Calculated properties

According to perturbation theory (r2SCAN), AlSiCN [Pmn21, no. 31] (temperature: 900, bands: hse06, carriers: holes, doping: 19) has an electronic permittivity, as AMSET was given it of 5.4.
At the perturbation theory (r2SCAN) level, Zn2BeO3 [Cmc21] (temperature: 600, bands: hse06, carriers: electrons, doping: 19) shows an electronic permittivity, as AMSET was given it of 3.7.
At the perturbation theory (r2SCAN) level, Zn4CdSe5 [I-4, no. 82] (temperature: 900, bands: hse06, carriers: electrons, doping: 19) shows an electronic permittivity, as AMSET was given it of 6.4.
At the perturbation theory (r2SCAN) level, Mo2Ba3O9 [R-3c, no. 167] shows an electronic permittivity, as AMSET was given it of 4.1.
According to perturbation theory (r2SCAN), BeCd4Se5 [I-4, no. 82] has an electronic permittivity, as AMSET was given it of 6.4.
According to perturbation theory (r2SCAN), GeTe [Pnma] has an electronic permittivity, as AMSET was given it of 16.5.
At the perturbation theory (r2SCAN) level, SnGa4Sb2Se [I-42m, no. 121] shows an electronic permittivity, as AMSET was given it of 15.5.
At the perturbation theory (r2SCAN) level, Na2AuSb [Cmcm] (temperature: 600, bands: hse06, carriers: holes, doping: 19) shows an electronic permittivity, as AMSET was given it of 13.1.
According to perturbation theory (r2SCAN), BiBa3BO3 [P63/mmc, no. 194] has an electronic permittivity, as AMSET was given it of 5.3.
At the perturbation theory (r2SCAN) level, Y3LaSe6 [P21/m, no. 11] shows an electronic permittivity, as AMSET was given it of 7.2.
At the perturbation theory (r2SCAN) level, NaSbI4 [C2/m, no. 12] shows an electronic permittivity, as AMSET was given it of 5.6.
At the perturbation theory (r2SCAN) level, Ca2AsBr [R-3m, no. 166] (temperature: 900, bands: hse06, carriers: holes, doping: 19) shows an electronic permittivity, as AMSET was given it of 5.4.